{"compound": "BaSr₂Mg₃O₆", "space_group": "C2", "method": "HSE06", "shear modulus (Hill average) [GPa]": 41.96, "Young's modulus (Hill average) [GPa]": 108.9, "energy of mixing from BaMgO2 and SrMgO2 in the P3121 structure [meV/atom]": 3.709, "Poisson's ratio (Hill average)": 0.298, "longitudinal speed of sound in a polycrystal [km/s]": 5.877, "transverse speed of sound in a polycrystal [km/s]": 3.155}
{"compound": "Mg₂SeS", "space_group": "Fmm2", "method": "PET-MAD-S 1.6 (machine-learned potential)", "shear modulus (Hill average) [GPa]": 7.84, "Young's modulus (Hill average) [GPa]": 21.98, "energy of mixing from MgSe and MgS in the I-43m structure [meV/atom]": 1.167, "Poisson's ratio (Hill average)": 0.402, "longitudinal speed of sound in a polycrystal [km/s]": 4.708, "transverse speed of sound in a polycrystal [km/s]": 1.907}